Task: estimate the PBEsol (partly with r2SCAN force constants) + T-matrix result for the point defect B$_{i}$ in C [Fd$\bar{3}$m, cubic] (q = +1) (remark: not checked against measurements; from a small supercell, whose images affect the defect strongly).
Answer: lowest frequency of resonant phonon scattering, identified from phase shifts, sharp or broad 8.1 THz

Task: estimate the r²SCAN result for Mg on Ga's site next to interstitial Be in wurtzite GaN [P63mc] (charge +1, Cs symmetry, local vibrational mode: the 2nd highest of 8).
Answer: KE(defect Be)/KE(mode) 0.59, squared amplitude of the normalised mass-weighted eigenvector on one N atom at a distance of 1.67 Å from the defect Be 0.07, squared amplitude of the normalised mass-weighted eigenvector on one N atom at a distance of 1.66 Å from the defect Be 0.07, squared amplitude of the normalised mass-weighted eigenvector on one N atom at a distance of 1.71 Å from the defect Be 0.06, fractional contribution to the mode kinetic energy from a Mg neighbour 2.26 Å away from the Be of the defect 0.04 and angle of the mode eigenvector to the crystallographic c axis at the defect's beryllium atom 87 °

Task: estimate the LAK on r2SCAN geometries result for an O atom (bonded to 2 In and 1 Zn at 1.98 to 2.06 Å) in non-crystalline In–Ga–Zn oxide with [In]:[Ga]:[Zn] = 5:1:6 (sample 5, generated by quenching, no defect introduced) (remark: such values missed their lab check; a learned potential made the glass).
Answer: C_Q(¹⁷O) 3.99 MHz

Q: What does HSE06-D3//r2SCAN+rVV10 give for OH adsorbed on α-cristobalite SiO2(101) with 4.9 OCH3 per nm² (coverage 0.61 per nm², reacted: OH2 (with H from the surface, unbound)) (remark: not checked against measurements; other products may be lower)?
A: The reactive chemisorption energy, gas-phase reference (negative = exothermic) is -1.26 eV.

Task: estimate the TASK result for an O vacancy near the interface of HfSiO4 on Si(001) (5.6 Å into the amorphous HfSiO4 from interface 1, the upper (001) face of Si against HfSiO4, at a site bonded to 1 Hf + 1 Si) (remark: one site in one model; not converged with the cell's size; a lower structure may be missing; the same calculation in HSE06 missed its lab check).
Answer: spacing of the (q/q−1) and (q+1/q) charge transition levels, U_eff = ε(q/q−1) − ε(q+1/q), at q = +1 -0.40 eV

Q: What does HSE06 on r2SCAN geometries give for an O atom (bonded to 1 In and 3 Zn; 3.18 Å from the defect) (the higher in coupling of 2 such) at an O vacancy holding one H (charge -1; as H on metal; the missing O was bonded to 3 In and 2 Zn; nearest metals In at 1.8 Å, Zn at 2.1 Å, In at 2.3 Å, In at 2.8 Å and Zn at 2.9 Å) in a-InZnO (In:Zn = 1:2) (remark: such values missed their lab check; a learned potential made the glass; it may ionize in a larger cell; metals trap two of the electrons, and in HSE06 such forms are almost never as stable as charge +1)?
A: The C_Q(¹⁷O) is 2.22 MHz.

Task: estimate the r2SCAN+rVV10//rev-vdW-DF2 result for SiH2Br2 adsorbed on Si-terminated ZrSi2(021) (axes c < a < b) (remark: the same calculation in rev-vdW-DF2 missed its lab check).
Answer: E$_{ads}$ (negative if bound) -0.52 eV and formation energy E$_f$ with respect to gaseous HBr, SiH$_4$ and H$_2$ -2.12 eV

Q: What does PBEsol ΔSCF on r2SCAN geometries give for Cl$_{Se}$–V$_{Zn}$ in zinc-blende ZnSe (charge -1, atom: Zn with 3 Se at 2.43 to 2.44 Å and 1 Cl at 2.48 Å, 2.5 Å from the defect) (remark: such values missed their lab check, which had only other elements)?
A: The Zn 2p core-level shift (CLS) referenced to the ideal bulk crystal is 0.03 eV.

Task: estimate the transition-state theory on RPBE//r2SCAN+rVV10 result for the ligand transfer F* + AlH(CH3)2 → H* + AlF(CH3)2, which hands H to a top Al atom (originally bonded to 6 F) on α-AlF$_3$(01$\bar{1}$2) at its sixfold-coordinated site (in-plane supercell area: 1.92 nm2) (remark: r2SCAN+rVV10 missed its lab check on barriers; a higher saddle may lie on the way; a lower path may exist).
Answer: log10 of the rate constant for crossing the barrier from the initial state, in s⁻¹, at 150 °C 1.9, log10 of the rate constant for crossing the barrier from the initial state, in s⁻¹, at 250 °C 4.1 and log10 of the rate constant for crossing the barrier from the initial state, in s⁻¹, at 350 °C 5.6

Q: What does r²SCAN give for Rh on Ta's site in Ta2C [P-3m1] (rich limits set by the pure elements or spontaneous vacancies, ignoring other compounds) (remark: not checked against measurements)?
A: The defect formation energy of dissolved Rh, Ta-rich chemical potentials, bulk Rh reference is 2.02 eV and the defect formation energy of dissolved Rh, C-rich chemical potentials, bulk Rh reference is 0.93 eV.

Task: estimate the r2SCAN+rVV10 result for the point defect Cr$_{i}$ in orthorhombic Sb$_2$Se$_3$.
Answer: Bader charge of the Cr atom in charge state +3 1.19 e, Bader charge of the Cr atom in charge state +2 1.08 e, Bader charge of the Cr atom in charge state -1 1.01 e and Bader charge of the Cr atom in charge state -3 0.99 e

Q: What does r2SCAN+rVV10 give for MeSH adsorbed on bare monoclinic HfO2(-111) (intact molecule, surface coverage 0.76 nm^-2) (remark: at best metastable, as a reacted form is lower in r2SCAN+rVV10)?
A: The min. d(S–Hf), adsorbate S to surface Hf is 2.76 angstrom, the d$_{min}$(H···O) for S-H···O hydrogen bonds donated by the adsorbate is 1.87 angstrom, the largest change in d(S–H) from the free to the adsorbed molecule is 0.035 angstrom, the largest change in d(C–H) from the free to the adsorbed molecule is 0.005 angstrom and the largest change in d(S–C) from the free to the adsorbed molecule is 0.000 angstrom.

Task: estimate the r2SCAN+rVV10 result for the reaction Y(HCOO)2* + F* → Y vacancy + YF(HCOO)2(g) at a top Y atom (originally bonded to 8 F) on YF3(010) (1.66 nm² cell) (remark: not checked against measurements).
Answer: E$_{des}$(etch product) 6.31 eV

Q: What does HSE06 give for Zr$_{In}$–O$_{i}$ in c-In$_2$O$_3$ (minimum-energy configuration at every charge state) (remark: not checked against measurements)?
A: The lowest of the three principal elastic dipole components, charge +1, Fermi level pinned to the VBM (positive = lattice dilation) is 5.6 eV, the second-largest principal value of the elastic dipole tensor P$_{ij}$ at q = +1 with the Fermi level at the valence band edge (positive sign for expansion) is 6.8 eV and the elastic dipole tensor, max. principal value (q = +1, E$_F$ at VBM, > 0 for expansion) is 10.5 eV.

Q: What does r2SCAN on HSE06 geometries give for N$_{O}$–V$_{Y}$ in cubic Y$_2$O$_3$ [Ia$\bar{3}$, cubic] (charge +1, spin 1/2, on the Y site with 6 O at a mean 2.28 Å, about C1 symmetry, nucleus: Y with 6 O at 2.21 to 2.43 Å and 1 N at 2.87 Å, 2.87 Å from the atom with the most spin)?
A: The Voronoi spin population of the atom is 0.008 electrons.

Task: estimate the DD-PBE0 on HSE06 geometries result for Au$_{Si}$–Li$_{i}$ in diamond cubic Si (charge -1, spin 1/2, about C1 symmetry, nucleus: Si with 4 Si at 2.35 to 2.37 Å, 5.88 Å from the atom with the most spin).
Answer: Voronoi spin population of the atom 0.031 electrons